Calculated properties

r²SCAN+rVV10 run on P21/c ZrO2 with 6.25% of the cations replaced by La and 6.25% by Nb, polar-phase (001) in-plane lattice, ε∥ = 0%, this phase in its lowest-energy epitaxial orientation, single quasirandom Zr28La2Nb2O64 supercell finished: mean BEC of La = 4.36 e, mean BEC of Zr = 5.33 e, mean BEC of Nb = 6.31 e, mean BEC of O = -2.67 e
rev-vdW-DF2 run on SiH3OC(CF3)(CHC(CF3)(O)) adsorbed on Rh(211) (remark: this method missed its lab check on binding energies; some starts fell apart, so it may be short-lived) finished: Gibbs free energy change on adsorption (harmonic) at 200 °C and 10 Pa = -0.93 eV, Gibbs free energy change on adsorption (harmonic) at 300 °C and 10 Pa = -0.63 eV, Gibbs free energy change on adsorption (harmonic) at 400 °C and 10 Pa = -0.32 eV
r²SCAN run on fcc Ir (Fm-3m), P on Ir's site (remark: the same calculation in PBEsol missed its lab check) finished: minimum principal component of the elastic dipole tensor (positive = expansive) = -1.2 eV, P2, elastic dipole tensor eigenvalue with P1 ≤ P2 ≤ P3 (positive for expansion) = -1.2 eV, largest eigenvalue of the defect force-dipole tensor (positive when the defect expands the lattice) = 2.5 eV
HSE06 run on Si3N4 on GaN(1-100), N atom (bonded to 1 Si at 1.80 Å and 3 Ga at 1.95 to 1.99 Å; 0.7 Å into the GaN from the interface) in a stack (remark: one small model of the interface) finished: N IAO charge (ground state) = -0.90 e
ωB97M-V with measured sublimation enthalpies and rev-vdW-DF2's formation energy of the solid run on reaction Ru(chd)(CO)3(g) + 8 Al(CH3)3(g) → RuAl6(s) + 2 AlH(CH3)2(g) + C6H6(g) + 3 CO(g) + 20 CH3(g), chd: 1,3-cyclohexadiene (remark: this method missed its lab check) finished: change in enthalpy on reaction, ΔH, at 298 K = 35.07 eV
HSE06 run on diamond cubic Si, Sc at an interstitial site, lowest-energy structure taken separately for each charge (remark: the spin is unsure; a charge isn't stable at this strain) finished: strain-induced change in formation energy of the defect in charge state 0, most favourable orientation, (001) biaxial strain of +2% = -161 meV
ωB97M-V//PBE0-D3(BJ) run on gaseous Sn(OMe)2 finished: electronic ground-state spin multiplicity = 1
RPBE run on interstitial C atom at the Σ11 (113)[1-10] symmetric tilt boundary of fluorite-structured CoSi2, solute coverage of one atom per 0.94 nm² (remark: not checked against measurements; the fracture surfaces are metastable) finished: Rice-Wang change in cleavage work per impurity atom (negative when embrittling), impurity at its minimum-energy site on either cleaved surface = -0.53 eV
r²SCAN+rVV10//rev-vdW-DF2 run on reaction AlH3(N(CH3)3)* → AlH2(N(CH3)3)* + H* on Al/Ni-terminated NiAl(110) precovered with 12.8 Al per nm², 0.94 nm² surface supercell (remark: the same calculation in rev-vdW-DF2 missed its lab check on clean surfaces' barriers) finished: forward activation barrier from the adsorbed reactant = 0.12 eV, transition-state energy referenced to the vapor-phase reactant = -1.11 eV, change in apparent activation energy relative to the clean surface, both measured from the gas phase = 1.14 eV
r²SCAN+rVV10//rev-vdW-DF2 run on the reaction CH2CH* → CH2* + CH* on Mo(321) (remark: not checked against measurements) finished: surface reaction energy ΔE, each adsorbate in its own cell = -0.15 eV
PBEsol ΔSCF on r²SCAN+rVV10 geometries run on α-cristobalite SiO2(101) slab with single (Q3) silanols at a coverage of 4.9 nm⁻², Sn atom (in C9H27N3Sn; bonded to 3 N and C, and to O of the surface) of reacted Sn(iPr)(NMe2)3 (turned into C9H27N3Sn (with H2 from the slab, on O)), surface concentration Γ = 0.61 nm⁻² (remark: not checked against measurements; other products may be lower) finished: core-level Sn 3d5/2 binding-energy shift (relative to Sn bonded to 3 N and C in gaseous Sn(iPr)(NMe2)3) = 1.25 eV
HSE06 + transition-state theory with r²SCAN prefactors run on H interstitial in amorphous In-Ga-Zn-O (In:Ga:Zn = 10:1:1) (remark: a learned potential made the glass; the activation energy is too high, to judge by measurements) finished: sample-to-sample σ of the diffusion activation energy Ea(D), charge +1, temperature range 100–400 °C = 0.21 eV
rev-vdW-DF2 run on an adlayer of Me-amd on Al-terminated θ-CuAl2(001), 1.46 nm² cell, Me-amd: N,N'-dimethylacetamidinate (remark: the surface itself rearranges) finished: Φ at 4.1 adsorbates per nm² = 1.78 eV, q_Bader per adsorbate (average, 4.1 nm⁻²) = -1.01 e
r²SCAN+rVV10 run on tetragonal (P42/nmc) HfO2 with Ta on 3.12% of the cation sites and N on 1.56% of the anion sites, stress-free, one quasi-random Hf31TaO63N cell (remark: not checked against measurements; the tetragonal cell is distorted, and is tetragonal only on average; the cell is held, and may deform if free; the atoms moved further after the cell was relaxed, which leaves some stress) finished: average high-frequency dielectric constant ε∞ = 4.79
RPBE//r²SCAN+rVV10 run on bare TiN(100), reaction Ru(EtCp)(dmpd) → C14H19Ru* + H* (by C-H scission, with the H going to the surface's N; Ru(EtCp)(dmpd) = (2,4-dimethylpentadienyl)(ethylcyclopentadienyl)ruthenium), 1.16 nm² cell (remark: r2SCAN+rVV10 missed its lab check on barriers) finished: apparent barrier (transition state vs. separated reactants) = 1.68 eV
DD-RSH-CAM + a hydrogenic model with r²SCAN's band mass run on ZnInGaO4 (R3m), Si at the Zn position (remark: the host's gap may be too wide) finished: (+2/+1) level relative to the valence band maximum = 4.36 eV, (+2/+1) level's depth below the conduction band minimum = 0.11 eV, (+1/0) level relative to the valence band maximum = 4.44 eV, (+1/0) level's depth below the conduction band minimum = 0.03 eV
B2GP-PLYP-D3(BJ)//ωB97X-D3(BJ) run on the gas-phase dissociative ionization e⁻ + Se(NH2)2 → Se(NH2)⁺ + NH2 + 2 e⁻ (remark: not checked against measurements) finished: 0 K thermochemical threshold energy = 10.80 eV
ωB97X-D3(BJ) run on gaseous HfCl(NH2)2⁻, singlet, anion of: diamidochlorohafnium finished: zero-point vibrational energy (ZPVE) = 1.289 eV, smallest harmonic wavenumber = 52 cm⁻¹, maximum harmonic wavenumber ν̃_max = 3657 cm⁻¹
detailed balance with unit sticking on r²SCAN+rVV10//rev-vdW-DF2 run on HBr/C54-TiSi2(111) (Si-terminated) (remark: the same calculation in rev-vdW-DF2 missed its lab check on binding energies) finished: log10 of the rate constant for desorption in s⁻¹ at 200 °C = 11.9, log10 of the rate constant for desorption in s⁻¹ at 300 °C = 12.3, log10 of the rate constant for desorption in s⁻¹ at 400 °C = 12.5
r²SCAN+rVV10 run on Al0.67Sc0.33N (wurtzite), Ga content 8.33% of cation sites, (0001)-oriented film at -1% epitaxial strain, biaxial, one Al28Sc16Ga4N48 special quasirandom structure, uniform switching through the hexagonal layered (h-BN-type) phase finished: c-axis spontaneous polarization, half the polarization change on switching = 117.9 μC/cm2, mean anion displacement relative to the cations = 1.136 angstrom, anion effective charge Z_eff averaged over its displacement = -2.98 e
r²SCAN+rVV10 run on rearranged bare monoclinic HfO2(001) after adsorption of 17.1 HF/nm², surface unit cell of 1.05 nm² (remark: a rebuilt layer, which a real surface needn't reach; from a provisional projection) finished: initial-state average ICOHP of the back bonds to Hf left unbroken, for surface O that gains 1 added H neighbours = -4.63 eV, avg. ICOHP (O–Hf back bonds, intact), after modification, surface O bound to 1 added H = -4.00 eV
r²SCAN run on Al (Fm-3m), P at an interstitial site (remark: a host atom left its site as it relaxed) finished: relaxation volume in a 216-site supercell = 31.8 Å^3, nearest defect atom–Al distance = 2.23 angstrom
LAK run on MgAg2Zn (Fm-3m), cell and coordinates from the r²SCAN meta-GGA finished: resistivity–mean free path product, constant-λ approximation = 8.79 ×10⁻¹⁶ Ω m²
harmonic transition-state theory on r²SCAN+rVV10//rev-vdW-DF2 run on Rh(PF3)4(ads) → Rh(PF3)3(ads) + PF3(ads) on mixed-terminated (Al/Rh) RhAl(110) (remark: the same calculation in rev-vdW-DF2 missed its lab check on barriers; the saddle has no imaginary mode on a rigid slab) finished: log10 of the forward rate coefficient in s⁻¹ at 200 °C = 11.8, log10 of the forward rate coefficient in s⁻¹ at 300 °C = 11.8, log10 of the forward rate coefficient in s⁻¹ at 400 °C = 11.8, log10 kb (s⁻¹ per site, unit coverages) at 300 °C = -6.4